First-principles data

When EuCuGe3 in No. 107 is calculated with HSE12s, the computed band gap E_g is 0.00 eV. We ran LDA on RbPbIrH6 in P3m1 (remark: without LO-TO splitting) and found that its highest-frequency Γ mode without LO–TO splitting is 2043 cm⁻¹. When Ru2CoAl3 in No. 123 is calculated with PET-OMat-S (machine-learned potential), the Hill shear modulus is 99.42 GPa, the E_VRH is 252.9 GPa, the single-crystal elastic constant C11 is 276.2 GPa, the single-crystal elastic constant C12 is 130.2 GPa, the single-crystal elastic constant C13 is 138.8 GPa and the single-crystal elastic constant C33 is 298.9 GPa. When NaCu2PSe4 in No. 121 is calculated with r2SCAN, the directional harmonic mean hole mass ⟨1/m_h*⟩⁻¹ is 0.764 m_e. We ran DD-RSH-CAM on CsYSnCl6 in No. 149 (ε_biax = -2.25% in the (0001) plane) and found that its computed minimum direct band gap is 6.560 eV. We ran r2SCAN on Lu2O2Te in No. 164 and found that its average volume per atom is 17.8 A^3/atom. When BeSe in No. 136 is calculated with HSE06, the computed band gap E_g is 3.78 eV. Experiment gives BeSe (adamantine, F-43m) a band gap of 4.3 eV (300 K). When MnCuP4 in P2/m is calculated with r2SCAN, the average nearest-neighbor distance at the 6-coordinate Cu site is 2.378 angstrom.